Simulation summary

With HSE06, we obtain for Si on Hf's site next to Y on Hf's site in monoclinic HfO2 (P21/c) (charge 0, spin 1/2, about C1 symmetry, nucleus: Hf with 7 O at 2.05 to 2.23 Å, 2.16 Å from the atom with the most spin) (remark: a lower, rearranged state exists; the isotropic part lacks core polarization) a smallest-magnitude principal value of the ¹⁷⁷Hf hyperfine tensor of -8.92 MHz, an intermediate-magnitude principal value of the ¹⁷⁷Hf hyperfine tensor of -9.13 MHz and a principal component of A(¹⁷⁷Hf) with the largest absolute value of -10.4 MHz.